Computed values

## Mg4 Se1 Te3 (112̄0) (#156), film 9.0 angstroms in thickness
PBE results
ionization energy: 5.93 eV